DFT results

## BaMg<sub>2</sub>Bi<sub>2</sub> (No. 164)
DFT (PBEsol) results
mean electron mass: 0.05 electron masses

## WSe2, sheet, +1% biaxial strain in its plane
WC results
mean electron mass: 0.30 electron masses

## PbCdS<sub>2</sub> (No. 156), under 1.5 GPa
GLLB-SC results
mean electron mass: 0.46 electron masses

## MgS<sub>3</sub> (No. 113)
SCAN results
mean electron mass: 0.41 electron masses

## La2Zr2O7 (Fd-3m), +1.5% uniaxial strain along [001]
r2SCAN meta-GGA results
mean electron mass: 1.06 electron masses

## Al<sub>4</sub>B<sub>3</sub>P<sub>7</sub> (No. 8), +1% biaxial strain parallel to (001), zero out-of-plane strain
PBE+D3 results
remark: doubtful
mean electron mass: 0.33 electron masses

## In<sub>2</sub>GaAl<sub>2</sub>P<sub>5</sub> (No. 8), biaxially strained by +2.25% in the (100) plane
optB88-vdW results
remark: doubtful
mean electron mass: 0.24 electron masses

## WMoSe<sub>4</sub> (No. 164), under 1.5 GPa
GFN1-xTB (tight binding) results
mean electron mass: 0.94 electron masses

## Bi2SSeTe (R3m)
DFT-LDA results
remark: doubtful: the gap is so narrow that the bands may be inverted
mean electron mass: 0.21 electron masses

## Pb<sub>2</sub>SSe (No. 38)
DFT (PBE) results
remark: doubtful
mean electron mass: 0.15 electron masses

## GeZrTi<sub>2</sub>O<sub>8</sub> (No. 119)
DFT (PBE) results
mean electron mass: 1.02 electron masses

## Mg<sub>5</sub>ZnO<sub>6</sub> (No. 12), biaxially strained by -1.5% in the (010) plane
revPBE+D3(BJ) results
mean electron mass: 0.34 electron masses

## SiSn<sub>2</sub>GeO<sub>8</sub> (No. 35)
DFT (PBE) results
mean electron mass: 0.21 electron masses

## SrMgGe (No. 216)
vdW-DF-cx results
mean electron mass: 0.09 electron masses

## CsFeS<sub>2</sub> (No. 71), [010] axis strained uniaxially by +0.5%
r2SCAN+rVV10 results
remark: doubtful
mean electron mass: 4.65 electron masses

## LuScO<sub>2</sub>Br<sub>2</sub> (No. 99)
PBE+D3(BJ) results
mean electron mass: 2.07 electron masses